Computed values

compound, system, functional, remark, "activation energy of diffusion for the defect in the +1 charge state, 100–400 °C [eV]", "log10 of the diffusion pre-exponential factor D0 in cm²/s, charge state +1, 100 to 400 °C"
"hydrogen interstitial defect in a-In-W-O, In/W = 5/1", S1 (165-atom structural model), r²SCAN + transition-state theory, "a learned potential made the glass; the activation energy is too high, to judge by measurements on In-Ga-Zn oxides", 1.35, -1.0